Computed values

We ran rev-vdW-DF2//r2SCAN+rVV10 on the reaction Co* + F* + Hacac(g) → Co(acac)* + HF(g) at a top Co atom (originally bonded to 5 F) on CoF2(110) (1.25 nm² cell) (remark: not checked against measurements; its electronic state is in doubt) and found that its ligand uptake energy (negative = exothermic) is -0.63 eV.
When a Ga atom (neighbours O at 1.83, 1.84, 1.88 and 1.91 Å; nearest metal Ga at 3.06 Å; 2.39 Å from the defect) at interstitial H (charge +1; as a hydroxyl; nearest metals Ga at 2.3 Å, Ga at 2.4 Å, Ga at 2.7 Å, Ga at 2.7 Å and Ga at 3.0 Å) in glassy Ga₂O₃ is calculated with DFT (r2SCAN) (remark: not checked against measurements; a learned potential made the glass; without the cell's charged background, about 0.2 eV higher per unit of positive charge; with the core hole its sign may differ), the ΔE_B(Ga 1s, initial state) with respect to the pristine-film Ga average is 0.55 eV and the initial-state Ga 1s core-level binding energy shift relative to the same atom in the defect-free structure is 0.56 eV.
We ran r2SCAN ΔSCF on r2SCAN+rVV10 geometries on a Cl atom (bonded to Al of the surface; one of 2 alike) of reacted WOCl4 (split into Cl2OW (on Al and O) and 2 × Cl (on Al)) on Al₂O₃(0001) (α phase, clean surface) (coverage 0.73 per nm²) (remark: not checked against measurements; other products may be lower) and found that its Cl 2p3/2 binding energy minus that of Cl bonded to W in gaseous WOCl₄ is -3.03 eV, its initial-state term of ΔE_B(Cl 2p3/2) relative to Cl attached to W in WOCl₄ gas is -2.90 eV and its core-hole screening part of the Cl 2p3/2 CLS relative to Cl bonded to W in an isolated WOCl₄ molecule is -0.13 eV.
When aqueous-phase Si–H bond scission in SiF₃-H by water (aided by H₃PO₄) (3 further explicit waters, etchant at 1 mol/L, associative path) is calculated with ωB97M-V/SMD//B3LYP-D4 (remark: this method missed its lab check), the Gibbs free energy barrier at 25 °C (largest rise from the reactants or any preceding minimum) is 72.8 kJ/mol, the log10 of the Eyring rate constant per bond (s⁻¹) at 25 °C and 1 M etchant is 0.0 and the per-bond log_10(k_TST/L mol⁻¹ s⁻¹) at 25 °C in the dilute limit is 0.0.
When an added Ni atom in a-TiO₂ (charge +2, mean over cells) is calculated with DFT (r2SCAN) (remark: a learned potential made the glass), the Bader charge of nickel (Ni) at the beginning of the diffusion hop is 1.33 e, the net magnetic moment (spin) before the hop is 2 Bohr magnetons, the nearest-neighbor distance of Ni in the initial state of migration is 1.97 angstrom and the strain energy of the glass in the initial state of migration is 1.73 eV.
We ran DFT (r2SCAN) on an O atom (bonded to 4 In at 2.11 to 2.28 Å) (the higher in coupling of 2 such) in a-InZnO (In:Zn = 2:1) (defect-free, quenched sample 4) (remark: such values missed their lab check; a learned potential made the glass) and found that its ¹⁷O C_Q is 1.95 MHz and its EFG asymmetry parameter η is 0.76.
When a periodically ordered alloy containing 1 Al_In per 8 In lattice sites in InP in F4̄3m (neutral In7AlP8 cell of symmetry F-43m, in tension along [111], other stresses relaxed) is calculated with DFT-PBEsol (remark: not checked against measurements; earlier instabilities weren't tested), the theoretical tensile strength, taken at the first true-stress peak is 12.9 GPa, the engineering tensile strain at peak stress is 17.5 % and the Δσ_ideal/σ_ideal(pure host) is 3.3 %.
When interstitial Ga at the perfect 60° dislocation in Si in Fd-3m (Burgers vector 1/2⟨110⟩, line along ⟨110⟩, glide plane (111), core structure: glide set, with a 5/7 ring and its core atoms paired along the line, one defect per 15.4 Å of line) is calculated with DFT (r2SCAN), the distance between Ga and its closest neighboring atom at the core, charge +1 is 2.75 angstrom, the Loewdin partial charge of the gallium atom at the dislocation core, for overall defect charge +1 is 0.08 e, the core-centre distance of the minimum-energy site, charge +1 is 0.9 angstrom and the percentage excess in Voronoi volume, in the pristine core, at its preferred site in charge state +1 is 6.6 %.
When S diffusion away from the bulk at the Si-terminated TaSi₂(101̄2) surface (1.0 S atoms/nm², from its most stable site up to 2.15 Å deep to that on the surface) is calculated with BEEF-vdW on rescaled rev-vdW-DF2 geometries (remark: not checked against measurements; a host atom moved far off its site; metastable, as a structure with a displaced host atom lies over 1 eV lower; a lower route may have been missed), the E_a (overall, without ZPE) is 0.51 eV.
When gaseous Cr(CO)5(PF3)⁻ (doublet, anion of: pentacarbonyl(trifluorophosphine)chromium) is calculated with ωB97X-D3(BJ), the shortest Cr–C bond length (central atom to ligand) is 1.849 angstrom, the longest Cr–C distance from the central atom to a ligand is 1.887 angstrom, the Cr–P distance is 2.362 angstrom, the C-Cr-C bond angle (min.) is 90 °, the largest ∠C–Cr–C is 175 ° and the smallest C–Cr–P bond angle is 86 °.
When Al(CH₃)₃F on the Al-terminated (110) surface of Al₃Ta precovered with 8.6 C/nm² (1.4 nm² cell) is calculated with optB88-vdW//rev-vdW-DF2 (remark: the same calculation in rev-vdW-DF2 missed its lab check on clean surfaces; the surface itself rearranges; the layer rearranges into a lower form than its reference; the layer has a lower arrangement that the search missed; may include a further rebuilding of the surface), the formation energy w.r.t. Al(s) + CH₄(g) + HF(g) + H₂(g) is -2.19 eV.
We ran PBE0-D3(BJ)//ωB97X-D3(BJ) on the metathesis reaction RuHCl(CO)₃ + SiH₄ → RuH₂(CO)₃ + SiH₃Cl in the gas phase (remark: not checked against measurements; the saddle lies below the separated products) and found that its H(TS) − H(separated reactants) at 298 K on the singlet (S = 0) surface is -1.5 kJ/mol.
We ran harmonic transition-state theory on optB88-vdW//rev-vdW-DF2 on the reaction TiCl4* → TiCl3* + Cl* on Al-terminated γ-TiAl(110) precovered with 8.8 H per nm² (1.37 nm² cell) (remark: the same calculation in rev-vdW-DF2 missed its lab check on clean surfaces' barriers; may be too fast, as any rise to the separated fragments isn't counted) and found that its log10(k_1/s⁻¹), forward step, T = 200 °C is 8.1, its log10(k_1/s⁻¹), forward step, T = 300 °C is 9.0, its log10(k_1/s⁻¹), forward step, T = 400 °C is 9.6 and its base-10 logarithm of the reaction probability per incident gas molecule at 300 °C, if not blocked by the layer is 0.0.
When CoCl2 adsorbed on Co/Si-terminated CoSi(100) precovered with 5.1 I per nm² (1.17 nm² cell) is calculated with rev-vdW-DF2 (remark: this method missed its lab check on clean surfaces; the layer rearranges into a higher form than its reference, and a lower one may exist; the search may have missed a lower arrangement of the layer), the adsorption energy E_ads (negative = bound) is -2.03 eV and the adsorption energy difference from the bare surface (positive if weaker) is 1.95 eV.
When gas-phase silyl group transfer between IrCl(CO)₃ and SiH₂Cl₂ producing Ir(SiHCl₂)(CO)₃ and HCl is calculated with ωB97M-V//ωB97X-D3(BJ) (remark: not checked against measurements), the enthalpy of reaction at 298 K is 20.5 kJ/mol, the reaction Gibbs energy Δ_rG at 100 °C and 1 bar is 27.4 kJ/mol, the reaction Gibbs energy Δ_rG at 200 °C and 1 bar is 29.9 kJ/mol, the reaction Gibbs energy Δ_rG at 300 °C and 1 bar is 32.4 kJ/mol and the reaction Gibbs energy Δ_rG at 400 °C and 1 bar is 34.8 kJ/mol.
When a Si atom (bonded to 1 O at 1.61 Å and 3 Si at 2.33 to 2.35 Å; bonded to the added O; 7.5 Å into the Si from the Si/SiO2 interface at the channel's upper face) at interstitial O (charge 0; 6.5 Å into the Si from the Si/SiO2 interface at the channel's upper face) in a stack of HfO₂/SiO₂ gate stack on Si(001) is calculated with HSE06 ΔSCF (remark: atoms' shifts narrowly missed their lab check; one small model of the interface; the frozen core made Si's shifts 12% too large in test molecules), the ΔE_B(Si 2p) relative to the same atom in the defect-free system is 0.54 eV.
When a Zn atom (bonded to 4 O; 2.46 Å from the defect) at interstitial H (charge +1; as a hydroxyl; nearest metals Zn at 2.3 Å, Zn at 2.5 Å, Zn at 2.5 Å, Zn at 2.6 Å and Zn at 2.7 Å) in a-GaZnO (Ga:Zn = 1:5) is calculated with LAK on r2SCAN geometries (remark: such values missed their lab check; a learned potential made the glass), the zinc-67 quadrupolar coupling C_Q is -26.6 MHz.
When an In atom (bonded to 5 O and 1 H; to 5 O without the defect; 1.98 Å from the defect) at an O vacancy holding one H (charge -1; as H on metal; the missing O was bonded to 1 Ga and 2 Zn; nearest metals Zn at 1.6 Å, Ga at 1.6 Å, Zn at 2.6 Å, Zn at 2.7 Å and Zn at 3.4 Å) in amorphous In-Ga-Zn oxide (In:Ga:Zn = 2:1:1) is calculated with LAK on r2SCAN geometries (remark: such values missed their lab check, which had only other elements; a learned potential made the glass; it may ionize in a larger cell; metals trap two of the electrons, and in HSE06 such forms are almost never as stable as charge +1), the nuclear quadrupole interaction constant C_Q(¹¹⁵In) is 194 MHz.
When the band of the O-H stretch of hydrogen-bonded OH bonded to Si (one mode per cell) at the reacting site before the step Hf-O-H* + Zr(NMe2)4 → Hf-O-Zr(NMe2)3* + HNMe2 (earlier: HfCl4 binds at O-H and loses Cl as HCl, then H2O replaces the grafted group's Cl with OH, releasing HCl (three times)) on α-cristobalite SiO2(101) with 4.9 single silanols per nm² (1.6 nm² cell) is calculated with rev-vdW-DF2, the average bond length for the stretching mode is 0.994 angstrom.
We ran HSE06 ΔSCF on r2SCAN geometries on a Ru atom occupying a Ga lattice site (Ru(Ga)) in CuAu-type GaInAs₂ (In and Ga in alternate (001) planes (the real alloy is mostly random), charge +1, atom: Ga with 4 As at 2.47 to 2.53 Å, 4.1 Å from the defect) (remark: such values missed their lab check, which had only other elements; one k-point can split like atoms by about 0.3 eV) and found that its Ga 2p BE shift vs. pristine crystal is 0.15 eV.
We ran optB88-vdW//rev-vdW-DF2 on the elementary step SiCl₂CH₃* → CH₃* + SiCl₂* on CoSi₂(110) with mixed Co/Si termination (remark: the same calculation in rev-vdW-DF2 missed its lab check) and found that its activation energy from the adsorbed reactant is 1.04 eV.
When one Co adatom at the A step of Au(111), the step with a square microfacet is calculated with RPBE, the E_step − E_terrace (adatom at the lower step edge) is -0.716 eV.
When Au on Mg's site in MgO in Fm-3m (charge +1, spin 1, about Oh symmetry, nucleus: Mg with 6 O at 2.07 to 2.14 Å, 3.02 Å from the atom with the most spin, mean of 12 alike) is calculated with r2SCAN on HSE06 geometries, the magnesium-25 quadrupole coupling constant eQV_zz/h is 1.77 MHz and the ∫(ρ↑ − ρ↓) dV over the atom's Voronoi cell is -0.003 electrons.
When a Pt atom occupying a Si lattice site (Pt(Si)) in 3C-SiC in F4̄3m (net spin 2 μB at charge 0 and 3 μB at charge -1) is calculated with DFT (r2SCAN) (remark: the spin is unsure; this method missed its lab check), the transition level ε(1-/0) measured from the VBM is 1.40 eV and the transition level ε(1-/0) measured down from the CBM is 0.32 eV.